Simulation summary

| Crystal | Space group | Theory | Result |
|---|---|---|---|
| Hf3 Ir2 Mn1 | Cmmm | DFT-r2SCAN | σ$_{abs}$/V for a small spherical nanoparticle in water at λ = 400–700 nm 11 μm²/μm³; σ$_{abs}$/V for a small spherical nanoparticle in water at λ = 700–1350 nm 5.1 μm²/μm³ |
| Cl6 Na2 U1 | P4$_2$/mnm | DFT-HSE06 | size of the largest magnetic moment inside any uranium atomic sphere 1.87 Bohr magnetons |
| KNaPt(CN)4·3H2O | Cc | r²SCAN+rVV10 | O 2p PDOS per atom integrated over occupied states 5.0; occupied O 2p band centre relative to the VBM -5.43 eV; N 2p PDOS per atom integrated over occupied states 3.7; occupied N 2p band centre relative to the VBM -4.22 eV; H 1s PDOS per atom integrated over occupied states 0.4; occupied H 1s band centre relative to the VBM -8.64 eV |
| Ca3La2PuN6 | C2/m | r²SCAN shifted to the HSE06 gap | index of refraction at 589 nm almost perpendicular to the ab-plane 2.88; index of refraction at 589 nm along a principal axis tilted 7° from a 3.30; n (E ∥ b, λ = 589 nm) 3.43 |
| Ag2 C1 La8 Ru1 | P$\bar{1}$ | DFT-r2SCAN | V/N 31 Å³/atom |
| Ni4 Ti1 Zr1 | F$\bar{4}$3m | DFT-r2SCAN | Im ε$_{inter}$ at ħω = 3 eV 17; Im ε$_{inter}$ at ħω = 5 eV 8.1 |
| RhAg2Zn5 | I4/mmm | DFT-r2SCAN | ε$_1$ at 633 nm -9.7; imaginary part of the dielectric function at 633 nm 15 |
| F6 In2 Na1 V1 | R$\bar{3}$m | r²SCAN+U | formation energy relative to the convex hull 50 meV per atom; crystallographic density D$_x$ 4.57 g/cm^3 |
| kappa-Zr$_9$Mo$_4$Ni | - | DFT-r2SCAN | modulus of rigidity 38.9 GPa; Young modulus 106 GPa; Poisson's ratio 0.37; crystallographic density D$_x$ 7.42 g/cm^3; incompressibility K 135 GPa; universal anisotropy index (5G_V/G$_R$ + K$_V$/K$_R$ − 6) 0.03 |
| Ca1 Mg2 Pt2 | I4/mmm | DFT-r2SCAN | Pt 5d PDOS per atom integrated over occupied states 9.5; barycentre of the filled part of the Pt 5d band referenced to the Fermi energy -3.10 eV |
| As1 Au3 Sr2 | Fmmm | DFT-r2SCAN | DOS at E$_F$ with SOC 0.33 per eV per atom |
| C11H16O5 | P-1 | r²SCAN+rVV10 | energy offset between the first and second valence bands 0.07 eV |